iron adatom on a free-standing trigonal-prismatic (2H) MoS$_2$ monolayer / HSE06 hybrid DFT (remark: a hybrid suits the metal reservoir poorly; not checked against measurements) / zero-charge defect formation energy, bcc iron metal reservoir 2.50 eV
Cl_Se in free-standing monolayer 2H-WSe$_2$ under 2% biaxial tensile strain / r2SCAN+rVV10 (remark: depends on the cell's size; a carrier spreads over the cell; not checked against measurements) / formation enthalpy of the neutral defect with respect to Cl$_2$(g) and Se(s) 1.02 eV